Simulation summary

La₅Si₂Bi₂ in Cmce, orthorhombic
functional: r2SCAN+rVV10
mean Bader effective charge QB of La: 1.29 e
mean Bader effective charge QB of Si: -1.64 e
mean Bader effective charge QB of Bi: -1.58 e

CaZn₂AlSi (calcium zinc aluminum silicide) in I-4m2, tetragonal
functional: r²SCAN
mean Bader effective charge QB of Ca: 1.38 e
mean Bader effective charge QB of Zn: -0.76 e
mean Bader effective charge QB of Al: 1.03 e
mean Bader effective charge QB of Si: -0.89 e

Ti₃Sn₂V(PO₄)₆ in R3, rhombohedral
functional: r2SCAN+U
mean Bader effective charge QB of Ti: 2.41 e
mean Bader effective charge QB of Sn: 1.55 e
mean Bader effective charge QB of V: 2.04 e
mean Bader effective charge QB of P: 3.90 e
mean Bader effective charge QB of O: -1.49 e

Ta₂Rh₃ intermetallic in Fdd2, orthorhombic
functional: r²SCAN
mean Bader effective charge QB of Ta: 1.36 e
mean Bader effective charge QB of Rh: -0.91 e

Cr₃Ni intermetallic in Cmmm, orthorhombic
functional: r²SCAN
mean Bader effective charge QB of Cr: 0.18 e
mean Bader effective charge QB of Ni: -0.53 e

YAu2Ge in Cmcm
functional: r²SCAN
mean Bader effective charge QB of Y: 1.83 e
mean Bader effective charge QB of Au: -0.85 e
mean Bader effective charge QB of Ge: -0.13 e

MgPt₉Al₂ intermetallic in P4/mmm, tetragonal
functional: r²SCAN
mean Bader effective charge QB of Mg: 1.66 e
mean Bader effective charge QB of Pt: -0.67 e
mean Bader effective charge QB of Al: 2.17 e

Ca3La2Au2 in C2/m
functional: r²SCAN
mean Bader effective charge QB of Ca: 1.22 e
mean Bader effective charge QB of La: 0.40 e
mean Bader effective charge QB of Au: -2.23 e

C₂₁H₁₅NS in P-1, triclinic
functional: r2SCAN+rVV10
mean Bader effective charge QB of C: 0.01 e
mean Bader effective charge QB of H: 0.06 e
mean Bader effective charge QB of N: -1.30 e
mean Bader effective charge QB of S: 0.25 e

K₂SnS₄ (potassium tin sulfide) in C2/m, monoclinic
functional: r2SCAN+rVV10
mean Bader effective charge QB of K: 0.85 e
mean Bader effective charge QB of Sn: 1.53 e
mean Bader effective charge QB of S: -0.81 e

ordered Ba₀.₅Sr₀.₅Au₅ in Pmmm, orthorhombic
functional: r²SCAN
mean Bader effective charge QB of Ba: 1.41 e
mean Bader effective charge QB of Sr: 1.52 e
mean Bader effective charge QB of Au: -0.29 e

Al₃AsTe₃ in Cm, monoclinic
functional: r2SCAN+rVV10
mean Bader effective charge QB of Al: 2.00 e
mean Bader effective charge QB of As: -2.02 e
mean Bader effective charge QB of Te: -1.32 e